Relaxed structures from a DFT study of interstitial Ru in SiC (P63mc)

They can include metastable forms and reference structures, such as a clean host or a free molecule. Learned potentials proposed many of the starting structures, and made any amorphous part.

A periodic cell (C80RuSi80), relaxed in HSE06:
161
Lattice="-6.1558 10.6622 0 7.6948 -2.6655 -10.0772 -12.3116 -5.3311 0" pbc="T T T"
Si -3.072 -5.328 -10.076
Si -7.694 -2.662 -10.073
Si 1.531 -2.667 -10.074
Si -9.226 -0.003 -10.063
Si 3.077 0.005 -10.069
Si -7.687 2.666 -10.073
Si 1.545 2.661 -10.072
Si -6.148 -5.297 -10.029
Si -10.75 2.671 -10.046
Si -3.105 5.307 -10.031
Si 0.006 5.311 -10.047
C -6.155 -5.317 -8.158
C -3.079 -5.331 -8.189
C -7.694 -2.664 -8.184
C -4.622 -2.675 -8.215
C -1.545 -2.671 -8.213
C 1.537 -2.668 -8.192
C 4.613 -2.665 -8.19
C -9.234 0 -8.18
C -6.173 0.005 -8.214
C -3.096 0.012 -8.226
C 0.005 0.006 -8.213
C 3.079 0.003 -8.185
C -10.766 2.665 -8.169
C -7.694 2.665 -8.185
C -4.632 2.674 -8.211
C -1.53 2.674 -8.214
C 1.544 2.666 -8.186
C -6.163 5.331 -8.191
C -3.092 5.321 -8.16
C 0.003 5.327 -8.17
Si -3.084 -3.552 -7.573
Si -0.002 -3.553 -7.571
Si -7.698 -0.888 -7.556
Si -4.645 -0.901 -7.616
Si -1.547 -0.883 -7.622
Si 1.539 -0.891 -7.57
Si 4.616 -0.888 -7.552
Si -6.156 1.774 -7.564
Si -3.081 1.808 -7.615
Si -0.001 1.78 -7.572
Si 3.08 1.777 -7.552
Si -7.697 4.443 -7.556
Si -3.082 7.107 -7.553
Si -0.001 7.109 -7.554
Si -4.614 -6.216 -7.547
Si -6.155 -3.545 -7.544
Si -9.229 1.776 -7.547
Si -4.631 4.44 -7.549
Si -1.541 4.438 -7.549
Si 1.541 4.44 -7.547
C -4.683 -0.918 -5.755
C -1.53 -0.893 -5.789
C -3.084 1.847 -5.754
C -7.691 -6.223 -5.662
C -9.231 -3.555 -5.659
C -6.152 -3.552 -5.652
C -3.088 -3.563 -5.676
C -10.774 -0.888 -5.658
C -7.708 -0.889 -5.664
C 1.558 -0.898 -5.678
C -12.312 1.777 -5.663
C -9.231 1.776 -5.657
C -6.154 1.774 -5.665
C 0.006 1.789 -5.676
C -10.771 4.441 -5.658
C -7.695 4.442 -5.661
C -4.626 4.445 -5.66
C -1.537 4.437 -5.655
C -6.142 7.099 -5.679
C -3.077 7.105 -5.661
Si -3.201 0.07 -5.256
Si -1.535 -2.702 -5.102
Si 0.037 0.015 -5.099
Si -9.223 -5.332 -5.038
Si -6.154 -5.332 -5.041
Si -10.767 -2.663 -5.036
Si -7.693 -2.663 -5.036
Si -4.609 -2.657 -5.041
Si -9.239 0 -5.038
Si -6.168 -0.005 -5.047
Si -10.772 2.665 -5.04
Si -7.692 2.664 -5.038
Si -4.618 2.671 -5.045
Si -1.541 2.653 -5.042
Si -9.234 5.327 -5.037
Si -6.156 5.329 -5.037
Si -3.08 5.325 -5.04
Si -0.001 5.332 -5.04
Si -4.615 7.994 -5.042
Si -1.539 7.994 -5.041
Ru -1.849 -0.704 -3.543
C -3.465 0.21 -3.458
C -9.198 -5.332 -3.152
C -12.307 0.018 -3.154
C -9.252 0.001 -3.152
C -13.848 2.659 -3.155
C -10.772 2.666 -3.155
C -12.312 5.312 -3.155
C -6.145 5.318 -3.151
C -7.63 7.875 -3.154
C -4.592 7.983 -3.15
C -10.762 -2.659 -3.148
C -7.695 -2.668 -3.149
C -4.648 -2.707 -3.136
C -6.218 -0.012 -3.149
C 0.147 0.006 -3.15
C -7.695 2.664 -3.15
C -4.629 2.709 -3.148
C -1.515 2.713 -3.137
C -9.231 5.322 -3.148
C -3.074 5.327 -3.15
Si -10.714 -4.435 -2.51
Si -7.679 -4.445 -2.523
Si -9.231 -1.774 -2.522
Si -6.167 -1.783 -2.507
Si -12.29 -1.744 -2.518
Si -13.852 0.888 -2.524
Si -10.777 0.896 -2.526
Si -7.729 0.886 -2.521
Si -4.753 0.958 -2.499
Si -12.315 3.545 -2.529
Si -9.235 3.549 -2.526
Si -15.375 3.555 -2.523
Si -6.159 3.567 -2.52
Si -3.075 3.561 -2.506
Si -10.787 6.185 -2.518
Si -7.673 6.177 -2.512
Si -4.609 6.209 -2.518
Si -6.091 8.85 -2.455
Si -3.108 -2.016 -2.358
Si -1.338 1.036 -2.356
C -10.756 -4.438 -0.616
C -12.306 -1.774 -0.625
C -9.233 -1.777 -0.631
C -6.157 -1.781 -0.613
C -13.853 0.888 -0.631
C -10.775 0.891 -0.636
C -7.7 0.889 -0.629
C -4.632 0.895 -0.618
C -15.395 3.557 -0.629
C -12.321 3.554 -0.641
C -9.235 3.553 -0.636
C -6.152 3.556 -0.628
C -3.075 3.556 -0.611
C -13.85 6.222 -0.631
C -10.776 6.211 -0.623
C -7.685 6.207 -0.622
C -4.615 6.22 -0.621
C -6.153 8.884 -0.59
C -1.516 0.928 -0.532
C -9.258 8.846 -0.533
Si -7.7 -2.667 -0.001
Si -12.311 0.001 -0.015
Si -9.239 -0.003 -0.014
Si -3.082 0.002 -0.007
Si -13.859 2.668 -0.016
Si -10.781 2.67 -0.024
Si -7.693 2.668 -0.014
Si -12.321 5.328 -0.013
Si -9.228 5.328 -0.013

A periodic cell (C80RuSi80, charge +1, net moment 1 μB), relaxed in HSE06:
161
Lattice="-6.1558 10.6622 0 7.6948 -2.6655 -10.0772 -12.3116 -5.3311 0" pbc="T T T"
Si -3.078 -5.334 -10.071
Si -4.62 -2.668 -10.073
Si -6.156 0.001 -10.071
Si -3.079 -0.002 -10.075
Si 6.155 -0.002 -10.076
Si 4.616 2.665 -10.075
C -6.159 -5.333 -8.185
C -3.076 -5.332 -8.182
C -7.697 -2.667 -8.185
C -4.621 -2.668 -8.186
C -1.548 -2.671 -8.189
C 1.52 -2.657 -8.195
C 4.515 -2.615 -8.241
C -9.223 -0.005 -8.178
C -6.152 0.003 -8.182
C -3.08 -0.006 -8.188
C -0.01 -0.022 -8.192
C 3.072 -0.003 -8.195
C 1.534 2.552 -8.238
C -10.772 2.676 -8.178
C -7.574 2.735 -8.239
C -4.589 2.671 -8.194
C -1.538 2.65 -8.19
C -3.09 5.335 -8.192
C -0.063 5.294 -8.227
C -6.142 5.352 -8.194
Si -6.156 -3.554 -7.556
Si -3.082 -3.553 -7.555
Si -0.007 -3.542 -7.558
Si -4.614 -0.893 -7.556
Si -1.547 -0.9 -7.558
Si 1.533 -0.89 -7.557
Si 4.6 -0.863 -7.558
Si -0.024 1.734 -7.559
Si -6.099 1.78 -7.554
Si -3.069 1.767 -7.558
Si 3.093 1.75 -7.558
Si -9.018 1.901 -7.62
Si 1.5 4.232 -7.636
Si -4.617 4.447 -7.558
Si -1.57 4.423 -7.562
Si -7.667 4.49 -7.554
Si -3.127 7.107 -7.56
Si -0.202 7.178 -7.637
Si -4.618 -6.209 -7.54
Si -7.684 -0.894 -7.541
Ru -10.744 0.906 -6.822
C -7.697 -6.218 -5.665
C -9.232 -3.556 -5.666
C -6.156 -3.555 -5.663
C -3.077 -3.552 -5.662
C -7.68 -0.892 -5.656
C -4.613 -0.89 -5.663
C -1.538 -0.891 -5.664
C 1.54 -0.887 -5.663
C -6.132 1.784 -5.664
C -3.071 1.772 -5.665
C 0.001 1.769 -5.665
C -4.615 4.447 -5.665
C -1.556 4.432 -5.664
C -10.769 4.456 -5.655
C -7.678 4.46 -5.663
C -6.154 7.116 -5.664
C -3.084 7.112 -5.666
C -10.782 -0.925 -5.628
C -12.348 1.787 -5.627
C -9.147 1.827 -5.602
Si -6.158 -5.326 -5.037
Si -7.691 -2.67 -5.037
Si -4.616 -2.666 -5.04
Si -1.539 -2.664 -5.039
Si -9.179 -0.01 -4.988
Si -6.142 0.005 -5.039
Si -3.075 -0.002 -5.041
Si -0.002 -0.007 -5.037
Si 3.075 -0.001 -5.035
Si 1.539 2.642 -5.03
Si -10.753 2.717 -4.987
Si -7.641 2.696 -5.015
Si -4.599 2.671 -5.041
Si -1.539 2.654 -5.037
Si -9.223 5.34 -5.036
Si -6.145 5.344 -5.038
Si -3.086 5.334 -5.037
Si -0.055 5.299 -4.982
Si -4.621 8.002 -5.036
Si -1.559 8.008 -5.03
C -7.694 -2.663 -3.153
C -4.619 -2.666 -3.155
C -6.155 0.003 -3.155
C -3.078 0.001 -3.153
C -4.607 2.67 -3.157
C -12.308 5.33 -3.152
C -9.23 5.33 -3.151
C -6.149 5.334 -3.15
C -7.696 7.996 -3.151
C -9.231 -5.329 -3.147
C -10.773 -2.67 -3.145
C -12.318 -0.004 -3.12
C -9.231 0 -3.126
C 0 -0.003 -3.148
C -13.854 2.668 -3.145
C -10.77 2.668 -3.125
C -7.678 2.674 -3.137
C -1.536 2.664 -3.148
C -3.077 5.334 -3.148
C -4.617 7.999 -3.147
Si -10.774 -4.447 -2.516
Si -7.686 -4.437 -2.528
Si -12.312 -1.787 -2.506
Si -9.233 -1.785 -2.511
Si -6.154 -1.774 -2.524
Si -3.082 -1.777 -2.53
Si -13.859 0.893 -2.505
Si -10.774 0.887 -2.505
Si -7.686 0.895 -2.512
Si -4.618 0.894 -2.533
Si -1.539 0.887 -2.521
Si -15.392 3.556 -2.516
Si -12.316 3.559 -2.51
Si -9.221 3.558 -2.51
Si -6.143 3.555 -2.522
Si -3.074 3.555 -2.519
Si -10.769 6.221 -2.522
Si -7.693 6.217 -2.527
Si -4.614 6.223 -2.519
Si -6.159 8.883 -2.52
C -10.772 -4.447 -0.618
C -12.312 -1.782 -0.615
C -9.236 -1.782 -0.62
C -6.155 -1.772 -0.631
C -13.854 0.891 -0.615
C -10.776 0.886 -0.618
C -7.7 0.886 -0.624
C -4.631 0.897 -0.645
C -1.541 0.886 -0.623
C -6.154 3.539 -0.637
C -15.391 3.557 -0.618
C -12.313 3.555 -0.619
C -9.233 3.551 -0.62
C -3.076 3.555 -0.623
C -13.831 6.231 -0.642
C -10.766 6.221 -0.628
C -7.694 6.207 -0.636
C -4.617 6.22 -0.622
C -9.244 8.889 -0.638
C -6.168 8.877 -0.622
Si -7.689 -2.658 -0.006
Si -9.238 -0.003 0.001
Si -6.162 0.003 -0.008
Si -3.103 0.01 -0.049
Si -7.697 2.659 -0.004
Si -4.616 2.665 -0.009
Si -15.362 5.347 -0.043
Si -12.301 5.334 -0.006
Si -9.233 5.327 -0.003
Si -6.157 5.306 -0.045
Si -10.776 7.998 -0.007
Si -7.715 7.984 -0.026
Si -4.628 8.002 -0.004
Si -6.158 10.649 -0.004

A periodic cell (C80RuSi80, charge +2), relaxed in HSE06:
161
Lattice="-6.1558 10.6622 0 7.6948 -2.6655 -10.0772 -12.3116 -5.3311 0" pbc="T T T"
Si -3.077 -5.329 -10.075
Si -4.618 -2.666 -10.074
Si -6.152 0 -10.075
Si -3.077 0 -10.075
C -6.157 -5.332 -8.185
C -3.076 -5.332 -8.185
C -7.696 -2.666 -8.186
C -4.619 -2.666 -8.187
C -1.548 -2.671 -8.19
C 1.518 -2.659 -8.196
C 4.506 -2.606 -8.243
C -9.226 -0.003 -8.178
C -6.153 0.002 -8.185
C -3.077 -0.001 -8.189
C -0.012 -0.023 -8.194
C 3.069 -0.004 -8.2
C 1.536 2.539 -8.243
C -10.771 2.673 -8.178
C -7.579 2.732 -8.242
C -4.589 2.672 -8.194
C -1.531 2.665 -8.187
C -3.073 5.335 -8.189
C -0.005 5.328 -8.177
C -6.138 5.35 -8.194
Si -6.151 -3.551 -7.555
Si -3.081 -3.551 -7.555
Si -0.008 -3.543 -7.559
Si -4.611 -0.891 -7.556
Si -1.548 -0.901 -7.558
Si 1.531 -0.892 -7.558
Si 4.597 -0.852 -7.559
Si -0.028 1.729 -7.558
Si 3.101 1.742 -7.559
Si -6.097 1.776 -7.559
Si -3.067 1.773 -7.558
Si -9.018 1.901 -7.634
Si 1.536 4.198 -7.634
Si -4.612 4.447 -7.558
Si -7.667 4.493 -7.559
Si -3.133 7.106 -7.559
Si -0.212 7.227 -7.633
Si -4.615 -6.198 -7.535
Si -7.674 -0.898 -7.537
Si -1.557 4.431 -7.536
Ru -10.77 0.889 -6.876
C -7.696 -6.218 -5.667
C -9.232 -3.556 -5.667
C -6.154 -3.553 -5.663
C -3.077 -3.551 -5.662
C -7.68 -0.895 -5.655
C -4.613 -0.89 -5.664
C -1.539 -0.89 -5.664
C 1.538 -0.889 -5.664
C -6.149 1.779 -5.67
C -3.076 1.773 -5.665
C -0.001 1.772 -5.667
C -7.691 4.447 -5.668
C -4.618 4.445 -5.665
C -1.553 4.434 -5.652
C -10.77 4.459 -5.653
C -6.157 7.11 -5.664
C -3.082 7.109 -5.667
C -10.773 -0.91 -5.642
C -12.33 1.787 -5.641
C -9.214 1.788 -5.643
Si -6.16 -5.321 -5.033
Si -7.688 -2.674 -5.034
Si -4.614 -2.664 -5.037
Si -1.539 -2.664 -5.039
Si -9.178 -0.032 -4.978
Si -6.14 0.001 -5.037
Si -3.075 -0.003 -5.039
Si -0.003 -0.008 -5.038
Si 3.072 -0.003 -5.035
Si 1.538 2.635 -5.032
Si -10.771 2.73 -4.976
Si -7.667 2.681 -5.037
Si -4.608 2.669 -5.042
Si -1.544 2.651 -5.032
Si -9.224 5.344 -5.033
Si -6.151 5.337 -5.038
Si -3.091 5.333 -5.032
Si -0.056 5.298 -4.975
Si -4.624 7.999 -5.038
Si -1.565 8.011 -5.032
C -10.773 -2.665 -3.151
C -7.693 -2.663 -3.152
C -4.616 -2.665 -3.151
C -6.156 0.001 -3.155
C -13.849 2.665 -3.151
C -7.697 2.663 -3.159
C -4.613 2.667 -3.16
C -12.308 5.331 -3.151
C -9.231 -5.33 -3.148
C -12.315 -0.002 -3.122
C -9.232 -0.003 -3.125
C -3.078 0 -3.15
C 0 -0.001 -3.149
C -10.772 2.669 -3.123
C -1.538 2.663 -3.146
C -9.23 5.332 -3.148
C -6.155 5.331 -3.15
C -3.079 5.333 -3.147
C -7.694 7.997 -3.149
C -4.617 7.997 -3.149
Si -10.774 -4.445 -2.522
Si -7.686 -4.438 -2.528
Si -12.314 -1.787 -2.506
Si -9.231 -1.787 -2.509
Si -6.152 -1.775 -2.522
Si -3.078 -1.778 -2.525
Si -13.86 0.892 -2.506
Si -10.773 0.888 -2.502
Si -7.687 0.89 -2.513
Si -4.62 0.892 -2.534
Si -1.539 0.887 -2.522
Si -6.152 3.549 -2.535
Si -15.392 3.554 -2.522
Si -12.318 3.562 -2.508
Si -9.225 3.561 -2.509
Si -3.078 3.553 -2.52
Si -10.769 6.222 -2.52
Si -7.694 6.222 -2.523
Si -4.617 6.22 -2.522
Si -6.157 8.885 -2.527
C -10.77 -4.443 -0.622
C -12.311 -1.78 -0.617
C -9.234 -1.781 -0.62
C -6.151 -1.773 -0.628
C -13.853 0.89 -0.618
C -10.775 0.888 -0.618
C -7.7 0.886 -0.626
C -4.632 0.895 -0.647
C -1.539 0.888 -0.621
C -6.16 3.536 -0.647
C -15.387 3.555 -0.622
C -12.313 3.556 -0.619
C -9.232 3.555 -0.621
C -3.078 3.554 -0.624
C -13.83 6.231 -0.642
C -10.765 6.222 -0.626
C -7.692 6.22 -0.623
C -4.618 6.219 -0.621
C -9.232 8.886 -0.624
C -6.155 8.885 -0.625
Si -3.103 0.013 -0.055
Si -15.36 5.348 -0.053
Si -6.157 5.302 -0.054
Si -7.687 -2.658 -0.007
Si -9.237 -0.003 0.001
Si -6.163 0.002 -0.009
Si 0.001 -0.007 -0.019
Si -7.699 2.657 -0.006
Si -4.62 2.664 -0.015
Si -1.539 2.667 -0.001
Si -12.3 5.335 -0.006
Si -9.233 5.331 -0.002
Si -3.076 5.33 -0.001
Si -10.773 7.996 -0.005
Si -7.689 8 -0.02
Si -4.622 8 -0.019

A periodic cell (C80RuSi80, charge +1, net moment 1 μB), relaxed in HSE06:
161
Lattice="-6.1558 10.6622 0 7.6948 -2.6655 -10.0772 -12.3116 -5.3311 0" pbc="T T T"
Si -7.692 -2.662 -10.074
Si 1.53 -2.67 -10.076
Si -9.222 -0.005 -10.064
Si 3.08 0.008 -10.071
Si -7.686 2.664 -10.075
Si 1.547 2.662 -10.073
Si -6.145 -5.295 -10.031
Si -10.744 2.668 -10.043
Si -3.105 5.304 -10.033
Si 0.013 5.308 -10.044
C -6.153 -5.319 -8.162
C -3.079 -5.332 -8.19
C -7.694 -2.665 -8.186
C -4.621 -2.674 -8.209
C -1.54 -2.674 -8.208
C 1.541 -2.669 -8.196
C 4.617 -2.666 -8.201
C -9.234 0 -8.182
C -6.172 0.004 -8.212
C -3.086 0.006 -8.202
C 0.01 0.004 -8.208
C 3.083 0.001 -8.19
C -10.764 2.665 -8.17
C -7.695 2.665 -8.187
C -4.631 2.672 -8.21
C -1.53 2.674 -8.209
C 1.544 2.666 -8.188
C -6.161 5.328 -8.194
C -3.089 5.322 -8.164
C 0.006 5.327 -8.171
Si -3.084 -3.555 -7.574
Si 0.004 -3.559 -7.576
Si -7.7 -0.889 -7.559
Si -4.649 -0.9 -7.614
Si -1.528 -0.894 -7.617
Si 1.547 -0.893 -7.575
Si 4.619 -0.89 -7.558
Si -6.158 1.776 -7.566
Si -3.082 1.811 -7.614
Si 0.002 1.782 -7.574
Si 3.081 1.777 -7.556
Si -7.697 4.442 -7.559
Si -4.629 4.441 -7.554
Si -1.539 4.441 -7.551
Si -3.077 7.106 -7.559
Si 0.001 7.109 -7.557
Si -4.613 -6.217 -7.549
Si -6.157 -3.547 -7.546
Si -9.228 1.775 -7.548
Si 1.543 4.44 -7.549
C -1.516 -0.9 -5.752
C -7.688 -6.224 -5.667
C -9.231 -3.556 -5.662
C -6.154 -3.552 -5.654
C -3.09 -3.563 -5.675
C -10.775 -0.888 -5.659
C -7.712 -0.89 -5.667
C -4.684 -0.909 -5.74
C 1.564 -0.899 -5.683
C -12.312 1.778 -5.666
C -9.233 1.777 -5.658
C -6.159 1.777 -5.667
C -3.091 1.844 -5.74
C 0.005 1.791 -5.675
C -10.771 4.441 -5.66
C -7.696 4.444 -5.663
C -4.624 4.448 -5.665
C -1.537 4.439 -5.658
C -6.138 7.097 -5.684
C -3.073 7.105 -5.666
Si -3.189 0.064 -5.305
Si -1.533 -2.73 -5.103
Si -6.185 0.001 -5.051
Si 0.064 0.027 -5.101
Si -4.631 2.682 -5.05
Si -9.217 -5.332 -5.044
Si -6.154 -5.335 -5.042
Si -10.764 -2.659 -5.039
Si -7.695 -2.664 -5.038
Si -4.616 -2.663 -5.042
Si -9.242 0.001 -5.039
Si -10.773 2.664 -5.041
Si -7.698 2.666 -5.039
Si -1.537 2.663 -5.044
Si -9.237 5.322 -5.038
Si -6.155 5.326 -5.042
Si -3.078 5.328 -5.042
Si 0 5.335 -5.042
Si -4.608 7.992 -5.047
Si -1.536 7.994 -5.042
Ru -1.922 -0.663 -3.541
C -3.467 0.215 -3.392
C -9.204 -5.335 -3.156
C -7.697 -2.668 -3.15
C -12.307 0.022 -3.155
C -9.258 0 -3.152
C -6.229 -0.01 -3.154
C 0.129 -0.008 -3.158
C -13.846 2.659 -3.155
C -10.772 2.668 -3.154
C -7.698 2.667 -3.15
C -4.638 2.719 -3.154
C -12.317 5.31 -3.156
C -6.148 5.328 -3.155
C -3.074 5.328 -3.153
C -7.626 7.9 -3.16
C -4.586 7.98 -3.155
C -10.766 -2.662 -3.149
C -4.654 -2.712 -3.14
C -1.513 2.72 -3.141
C -9.232 5.327 -3.148
Si -10.71 -4.435 -2.51
Si -7.682 -4.446 -2.524
Si -9.232 -1.774 -2.522
Si -6.174 -1.783 -2.506
Si -12.285 -1.734 -2.518
Si -13.852 0.889 -2.523
Si -10.779 0.899 -2.523
Si -7.741 0.889 -2.521
Si -4.801 0.987 -2.494
Si -12.314 3.542 -2.526
Si -15.37 3.553 -2.523
Si -9.238 3.551 -2.524
Si -6.169 3.577 -2.52
Si -3.078 3.566 -2.505
Si -10.795 6.176 -2.517
Si -7.675 6.176 -2.511
Si -4.606 6.208 -2.518
Si -6.076 8.842 -2.458
Si -3.119 -2.056 -2.358
Si -1.308 1.065 -2.356
C -10.757 -4.44 -0.62
C -12.304 -1.772 -0.625
C -9.232 -1.778 -0.631
C -6.156 -1.782 -0.616
C -13.852 0.888 -0.63
C -10.774 0.891 -0.631
C -7.699 0.888 -0.629
C -4.628 0.894 -0.626
C -15.393 3.556 -0.631
C -12.317 3.551 -0.634
C -9.234 3.553 -0.631
C -6.152 3.556 -0.629
C -3.073 3.555 -0.614
C -13.85 6.22 -0.633
C -10.776 6.209 -0.624
C -7.685 6.209 -0.624
C -4.614 6.22 -0.623
C -6.152 8.884 -0.595
C -1.506 0.925 -0.542
C -9.249 8.839 -0.543
Si -10.766 -2.662 0.001
Si -7.7 -2.67 -0.003
Si -12.311 0.003 -0.012
Si -9.238 -0.004 -0.013
Si -3.077 -0.001 -0.017
Si -13.857 2.666 -0.015
Si -10.776 2.667 -0.016
Si -7.692 2.668 -0.014
Si -12.322 5.326 -0.013
Si -9.229 5.327 -0.011

A periodic cell (C80RuSi80), relaxed in HSE06:
161
Lattice="-6.1558 10.6622 0 7.6948 -2.6655 -10.0772 -12.3116 -5.3311 0" pbc="T T T"
Si -3.081 -5.339 -10.072
Si -7.697 -2.663 -10.072
Si -6.161 0.002 -10.071
Si 6.155 -0.006 -10.074
Si 3.05 5.34 -10.055
Si 1.53 7.966 -10.056
C -7.555 2.748 -8.252
C -0.149 5.243 -8.305
C -6.159 -5.339 -8.186
C -3.078 -5.337 -8.182
C -7.699 -2.663 -8.185
C -4.624 -2.672 -8.189
C -1.547 -2.67 -8.194
C 1.53 -2.654 -8.198
C 4.561 -2.648 -8.231
C -6.157 0.005 -8.181
C -3.085 -0.015 -8.194
C -0.006 -0.015 -8.194
C 3.078 0 -8.19
C -1.549 2.628 -8.199
C 1.529 2.61 -8.226
C -4.586 2.672 -8.199
C -3.113 5.336 -8.201
C -6.144 5.359 -8.201
C -9.243 0.02 -8.146
C -10.762 2.647 -8.148
Si -6.162 -3.559 -7.558
Si -3.083 -3.556 -7.56
Si 0.001 -3.537 -7.563
Si -4.621 -0.897 -7.559
Si -1.545 -0.898 -7.562
Si 1.538 -0.886 -7.56
Si 4.609 -0.888 -7.56
Si -0.013 1.75 -7.56
Si -6.095 1.786 -7.554
Si -3.072 1.757 -7.564
Si 3.078 1.771 -7.559
Si -8.998 1.914 -7.624
Si 1.394 4.336 -7.614
Si -4.626 4.449 -7.563
Si -1.608 4.4 -7.589
Si -7.661 4.493 -7.554
Si -0.166 7.035 -7.617
Si -3.108 7.108 -7.561
Si -4.622 -6.226 -7.543
Si -7.7 -0.888 -7.542
Ru -10.616 0.98 -6.559
C -7.698 -6.221 -5.665
C -9.234 -3.555 -5.665
C -6.159 -3.557 -5.667
C -3.079 -3.552 -5.668
C -10.852 -0.966 -5.651
C -7.675 -0.896 -5.659
C -4.614 -0.893 -5.667
C -1.54 -0.893 -5.668
C 1.541 -0.883 -5.664
C -12.421 1.744 -5.654
C -6.095 1.792 -5.664
C -3.063 1.765 -5.67
C 0.003 1.76 -5.663
C -4.616 4.45 -5.669
C -1.585 4.413 -5.681
C -10.773 4.461 -5.661
C -7.654 4.489 -5.664
C -6.149 7.129 -5.668
C -3.091 7.116 -5.663
C -9.018 1.901 -5.582
Si -6.159 -5.33 -5.044
Si -7.694 -2.668 -5.044
Si -4.621 -2.669 -5.049
Si -1.54 -2.665 -5.045
Si -9.158 0.02 -4.994
Si -6.14 0.013 -5.045
Si -3.075 -0.004 -5.046
Si -0.002 -0.008 -5.039
Si 3.077 0.001 -5.04
Si -1.537 2.647 -5.044
Si 1.539 2.65 -5.029
Si -10.719 2.72 -4.994
Si -7.583 2.731 -5.002
Si -4.579 2.674 -5.042
Si -9.219 5.336 -5.046
Si -3.09 5.337 -5.043
Si -0.087 5.279 -5.007
Si -6.133 5.361 -5.04
Si -4.619 8.009 -5.038
Si -1.553 8.002 -5.029
C -7.696 -2.661 -3.159
C -4.623 -2.668 -3.165
C -6.153 0.007 -3.159
C -3.077 0.002 -3.16
C -4.599 2.674 -3.154
C -1.535 2.66 -3.15
C -12.309 5.328 -3.158
C -9.232 5.325 -3.162
C -6.14 5.34 -3.153
C -7.7 7.993 -3.157
C -9.233 -5.33 -3.146
C -10.775 -2.677 -3.14
C -12.325 -0.009 -3.133
C -9.233 0.003 -3.132
C -0.002 -0.006 -3.148
C -13.86 2.669 -3.139
C -10.771 2.662 -3.132
C -7.652 2.689 -3.121
C -3.077 5.335 -3.149
C -4.619 8.003 -3.147
Si -10.778 -4.45 -2.511
Si -7.686 -4.437 -2.535
Si -12.312 -1.788 -2.51
Si -9.237 -1.784 -2.519
Si -6.157 -1.772 -2.532
Si -3.09 -1.775 -2.543
Si -13.858 0.893 -2.509
Si -10.779 0.883 -2.522
Si -7.684 0.904 -2.519
Si -4.615 0.896 -2.531
Si -1.537 0.884 -2.519
Si -15.396 3.556 -2.51
Si -12.318 3.555 -2.518
Si -9.215 3.552 -2.52
Si -6.128 3.565 -2.507
Si -3.068 3.557 -2.517
Si -10.769 6.218 -2.531
Si -7.692 6.209 -2.539
Si -4.612 6.229 -2.514
Si -6.163 8.881 -2.518
C -13.829 6.233 -0.651
C -7.698 6.19 -0.659
C -9.261 8.893 -0.662
C -10.779 -4.456 -0.611
C -12.314 -1.785 -0.617
C -9.239 -1.783 -0.625
C -6.16 -1.769 -0.639
C -13.855 0.891 -0.616
C -10.78 0.882 -0.628
C -7.699 0.887 -0.627
C -4.626 0.898 -0.642
C -1.539 0.882 -0.62
C -9.236 3.544 -0.628
C -6.146 3.548 -0.625
C -15.402 3.557 -0.609
C -12.316 3.555 -0.623
C -3.074 3.556 -0.622
C -10.767 6.219 -0.636
C -4.618 6.226 -0.616
C -6.185 8.867 -0.622
Si -7.751 7.963 -0.06
Si -7.691 -2.656 -0.012
Si -12.317 -0.005 0
Si -9.239 -0.003 -0.006
Si -6.158 0.005 -0.01
Si -3.097 0.002 -0.034
Si -10.777 2.658 -0.005
Si -7.693 2.662 -0.006
Si -4.613 2.666 -0.001
Si -15.358 5.35 -0.043
Si -12.301 5.334 -0.011
Si -9.234 5.319 -0.011
Si -6.158 5.317 -0.026
Si -10.783 7.999 -0.015
